DFT results

Within r2SCAN ΔSCF, an O atom (neighbours Zn at 1.95 Å (which has 4 O), In at 2.01 Å (4 O), In at 2.09 Å (5 O)) in a-InGaZnO4 (cooling rate 3 K/ps) (quenched structure 2, no defects) (remark: not checked against measurements; a learned potential made the glass) is found to have an O 1s core-level shift (CLS) from the mean O binding energy in the pristine film of -0.23 eV. Pd substituting for Ni at the (110) antiphase boundary in cubic AlNi (Pm-3m, no. 221) (R = 1/2[1-11], after in-plane sliding away from the ideal structure) was studied in r2SCAN, where its palladium Bader net charge at the nearest site to the fault plane equals -2.16 e, its nearest-neighbor distance of Pd on the site nearest the fault plane equals 2.532 Å, its QTAIM charge of Pd at a site remote from the fault equals -2.32 e, its nearest-neighbor distance of Pd far from the fault equals 2.544 Å and its V_rel (far from the fault) equals 5.4 Å³. Within r2SCAN+rVV10, the reaction Mo(NtBu)2(NMe2)2 → Mo(NtBu)2(NMe2)* + NMe2* (Mo(NtBu)2(NMe2)2 = bis(tert-butylimido)bis(dimethylamido)molybdenum) at a full inhibitor layer of acetylacetone (enol) (bound by Hacac → C5H7O2* + ½ H2; 3.3 per nm²), less one molecule per cell, on clean Mo(110) (supercell area of 1.54 nm²) (remark: not checked against measurements) is found to have a transition-state energy referenced to the reactants at infinite separation of 0.82 eV, an activation energy Ea referenced to the adsorbed state of 1.78 eV and an inhibitor-induced shift in transition-state energy (inhibited minus uninhibited surface, each at its best site) of 5.47 eV. the transition state of the gas-phase protolysis Rh(CH2CHCH2)3 + HCOOH → Rh(CH2CHCH2)2(HCOO) + CH3CHCH2 (singlet path) was studied in ωB97X-D3(BJ), where its H-C distance (forming bond) equals 1.47 Å and its Mayer's bond order for the nascent hydrogen-carbon bond equals 0.37. Within HSE06, the O–Zr complex (O_i–Zr_Si) in α-quartz SiO2 (charge +2, spin 1, about C1 symmetry, nucleus: O with 1 Si at 1.62 Å and 1 Zr at 1.94 Å, 2.62 Å from the atom with the most spin) is found to have a ¹⁷O Fermi contact term of -3.40 MHz, an anisotropic ¹⁷O hyperfine coupling constant b (A∥ = a + 2b) of -2.28 MHz, an eQV_zz/h at the ¹⁷O nucleus of -2.96 MHz, a quadrupolar asymmetry parameter ηQ of 0.24, a Voronoi spin population of the atom of 0.023 electrons and a net s-electron spin within the atom's projector augmented-wave sphere of 0.001 electrons. adsorbed SiCl2 on Ir(111) was studied in optB88-vdW//rev-vdW-DF2 (remark: the same calculation in rev-vdW-DF2 missed its lab check on binding energies), where its harmonic ΔG_ads at 200 °C, 10 Pa equals -2.10 eV, its harmonic ΔG_ads at 300 °C, 10 Pa equals -1.83 eV and its harmonic ΔG_ads at 400 °C, 10 Pa equals -1.57 eV. Within HSE06, an Ag atom occupying a Si lattice site (Ag_Si) in beta-Si3N4 (P6_3/m, no. 176) (overall spin moment 4 μB when the defect charge is +1, 3 μB when it is 0) (remark: the spin is unsure) is found to have a (0/1+) donor level above the valence band of 0.19 eV and a (0/1+) donor level below the conduction band of 5.58 eV. the gas-phase oxygen transfer Ir(acac)(CO) + N2O → IrO(acac)(CO) + N2 (acac: acetylacetonate) was studied in ωB97M-V//ωB97X-D3(BJ) (remark: this method missed its lab check on transition metals' reaction enthalpies; strong spin-orbit coupling is left out), where its reaction enthalpy ΔHr (298 K) equals -235.7 kJ mol⁻¹, its ΔG_rxn (100 °C, 1 bar) equals -238.3 kJ mol⁻¹, its ΔG_rxn (200 °C, 1 bar) equals -239.0 kJ mol⁻¹, its ΔG_rxn (300 °C, 1 bar) equals -239.9 kJ mol⁻¹ and its ΔG_rxn (400 °C, 1 bar) equals -240.8 kJ mol⁻¹.